When RhBiF6 (R-3) is calculated with RPA@r2SCAN (remark: doubtful: it includes the strain energy of another functional's geometry), the heat of formation is -1.99 eV per atom.

When W2Mo2Al3Pt (Cmm2) is calculated with DFT-LDA (remark: doubtful: it includes the strain energy of another functional's geometry), the heat of formation is -0.16 eV per atom.

We ran HSE on GaCdF6 (R-3) (remark: doubtful: it includes the strain energy of another functional's geometry) and found that its heat of formation is -2.02 eV per atom.

We ran vdW-DF-cx on NiIr2Sc3 (Cmmm) (remark: doubtful: it includes the strain energy of another functional's geometry) and found that its heat of formation is -0.88 eV per atom.

We ran r²SCAN on Pt2Ta (Cmcm) and found that its heat of formation is -0.81 eV per atom.

We ran DFT-LDA on Sn5Se7 (C2/m) (remark: doubtful: it includes the strain energy of another functional's geometry) and found that its heat of formation is -0.39 eV per atom.

When ZrKCs2OF5 (I4mm) is calculated with r2SCAN+rVV10, the heat of formation is -3.43 eV per atom.

When In2La6NO (Fm-3m) is calculated with DFT-LDA, the heat of formation is -1.32 eV per atom.

We ran r2SCAN+SOC on TaWNb2C4 (Cm) and found that its heat of formation is -0.25 eV per atom.

When Nb3W3Mo3MnFe2 (Imm2) is calculated with HSE (remark: doubtful), the heat of formation is 0.15 eV per atom.

When Cu3AuMg2 (R-3m) is calculated with SevenNet-0 (machine-learned potential), the heat of formation is -0.25 eV per atom.

We ran HSE on V2SrBa2O8 (R-3m) and found that its heat of formation is -2.96 eV per atom.